First-principles data

Calculations on an isolated Cl adatom on Ta(100) with r2SCAN+rVV10 (remark: not checked against measurements) yield an adatom adsorption energy E_ads (gas-phase atom as zero, negative if bound) of -4.864 eV.
Calculations on a single Pd adatom on clean α-Al2O3(0001) with r2SCAN+rVV10 (remark: this method missed its lab check on metal adatoms) yield an adatom adsorption energy E_ads (gas-phase atom as zero, negative if bound) of -1.839 eV.
With DFT-PBEsol, we obtain for a single Na atom adsorbed on clean AlN(10-10) (remark: the same calculation in r2SCAN+rVV10 missed its lab check on metal adatoms) an adatom adsorption energy E_ads (gas-phase atom as zero, negative if bound) of -1.353 eV.
With r2SCAN+rVV10, we obtain for a single Ni adatom on Au(100) (remark: this method missed its lab check on metal adatoms) an adatom adsorption energy E_ads (gas-phase atom as zero, negative if bound) of -3.691 eV.
With HSE06+D3(BJ)//r2SCAN+rVV10, we obtain for a single V adatom on bare MgO(100) (remark: the same calculation in r2SCAN+rVV10 missed its lab check on metal adatoms; functionals disagree on its spin) an adatom adsorption energy E_ads (gas-phase atom as zero, negative if bound) of -1.318 eV.
Calculations on a lone Pt adatom on 1.5% biaxially compressed W(110) with RPBE (remark: the same calculation in r2SCAN+rVV10 missed its lab check on metal adatoms) yield an adatom adsorption energy E_ads (gas-phase atom as zero, negative if bound) of -5.913 eV.
With r2SCAN+rVV10, we obtain for a single Au atom adsorbed on the Ru(0001) surface at a biaxial tensile strain of 3% (remark: this method missed its lab check on metal adatoms) an adatom adsorption energy E_ads (gas-phase atom as zero, negative if bound) of -3.827 eV.
With HSE06+D3(BJ)//r2SCAN+rVV10, we obtain for an isolated Au atom on a WSe2 monolayer under 3% in-plane biaxial tensile strain (remark: the same calculation in r2SCAN+rVV10 missed its lab check on metal adatoms) an adatom adsorption energy E_ads (gas-phase atom as zero, negative if bound) of -0.938 eV.